According to SG4, BaCaMg₂Au₄Sn₂ [C222, No. 21] has a calculated electronic band gap of 0.0 eV. According to HSE06, TaZrSi4 [Cm] has a calculated electronic band gap of 0.0 eV.